Within HSE06@PBE, a free-standing 2D crystal of ordered Bi2S0.5Se0.5Te2 in C2/m, no. 12 (1 ML) is found to have a valence band maximum below the vacuum level of 5.68 eV.
A free-standing 2D crystal of GeSb2Se4 in R3m, no. 160 (1 ML) was studied in rev-vdW-DF2 (remark: doubtful), where its valence band maximum below the vacuum level equals 5.04 eV.
Within DFT-LDA, the (11-20) facet of MgGaInO4 in R3m, no. 160 (5.1 Å slab) is found to have a valence band maximum below the vacuum level of 6.00 eV.
Within DFT (PBE), a sheet of BiSbTe3 is found to have a valence band maximum below the vacuum level of 5.08 eV.
Within DFT (PBE), the (11-20) facet of Ga2CaSb2 in R-3m, no. 166 (4.4 Å slab) is found to have a valence band maximum below the vacuum level of 4.28 eV.
The (0001) facet of Te-I (11.9 Å slab) was studied in SCAN, where its valence band maximum below the vacuum level equals 5.55 eV. Experiment gives Te (P3121) an ionisation energy of 4.9 eV (photoemission threshold).
Within DFT-LDA, a free-standing 2D crystal of Janus SnSSe (1 ML) (remark: doubtful) is found to have a valence band maximum below the vacuum level of 6.14 eV.
A free-standing 2D crystal of BeCl2 in P-3m1, no. 164 (thickness of 4 layers) was studied in PBEsol+D3(BJ), where its valence band maximum below the vacuum level equals 7.49 eV.
Within RPBE, a (110)-oriented slab of AlSb (approx. thickness 9 Å, As instead of the outermost Sb) is found to have a valence band maximum below the vacuum level of 4.80 eV.
Within DFT (r2SCAN), the (1 1 0) facet of γ-CuI in F-43m, no. 216 (18.9 Å slab) is found to have a valence band maximum below the vacuum level of 4.80 eV. As measured, CuI (F-43m) has an ionisation energy of 6 eV (photoemission threshold).
The (111) surface of Cs2GeCl6 in Fm-3m (22.8 Å film) was studied in DFT (PBE), where its valence band maximum below the vacuum level equals 6.48 eV.
Within DFT (r2SCAN), a free-standing 2D crystal of ordered In0.5Ga0.5Se in R3m, no. 160 (1 ML) (remark: doubtful) is found to have a valence band maximum below the vacuum level of 6.36 eV.